Computed values

dried a-SiO₂ with strained, exposed Si atoms and 1.4 free OH groups per nm², C atom (bonded to 2 O and C) of intact adsorbed EtCOOH, coverage 0.69 per nm² by HSE06 ΔSCF on r²SCAN+rVV10 geometries (remark: its lab check passed, but had no case like this; one small patch, and a learned potential made the glass; the surface is metastable, as it has a lower form; at best metastable, as a reacted form is lower; less sure, as electrons probably drifted into a level that the hole pulls down) -> C 1s core-level binding energy (CLBE, from the surface's pre-adsorption vacuum level, aligned to one measured peak) 296.23 eV
NH₂/OH/NH-terminated a-Si₂N₂O (1.7, 3.4 and 3.4 groups/nm², respectively), etch step (*NH)2(*O)Si(OH) + HF(g) → (*NH)(*O)SiF(OH) + *NH2 (HF breaking the Si-N back bond), at the Si that starts bonded to O at 1.62, O at 1.66, N at 1.70 and N at 1.73 Å, whose 1.73 Å bond breaks, 1.18 nm² cell by r²SCAN+rVV10 (remark: one patch of a glass that a learned potential made; one site of one small amorphous model; the surface is metastable, as it has a lower form) -> ZPE(TS) − ZPE(adsorbed reactant) 0.05 eV, zero-point energy correction to the TS energy with respect to the isolated reactants 0.11 eV, zero-point energy correction to the adsorption energy prior to reaction 0.07 eV
gas-phase EI fragmentation LaOCl + e⁻ → [LaCl]⁺ + O + 2e⁻ by B2GP-PLYP-D3(BJ)//ωB97X-D3(BJ) (remark: not checked against measurements) -> thermodynamic threshold energy at 0 K 13.28 eV
amorphous InGaZnO₄, In atom (bonded to 6 O; to 5 O without the defect; 3.70 Å from the defect) at an O vacancy holding one H (charge -1; as H on metal; the missing O was bonded to 1 In, 2 Ga and 1 Zn; nearest metals Ga at 1.8 Å, Ga at 2.1 Å, In at 2.3 Å, Zn at 2.4 Å and In at 3.7 Å) by LAK on r²SCAN geometries (remark: such values missed their lab check, which had only other elements; a learned potential made the glass; metals trap two of the electrons, and in HSE06 such forms are almost never as stable as charge +1) -> QCC C_Q for In-115 -267 MHz